At the TPSSh level, triclinic Mg2CuAs2O8 (P-1, triclinic) shows a calculated bandgap of 2.71 eV.
At the r2SCAN+SOC level, triclinic Pt4I3Br5 (P1, triclinic) shows a calculated bandgap of 1.32 eV.
According to vdW-DF, trigonal In4NP3 (P3m1, trigonal) has a calculated bandgap of 0.00 eV.
According to revTPSS, orthorhombic RuScK2O6 (Amm2, orthorhombic) has a calculated bandgap of 0.00 eV.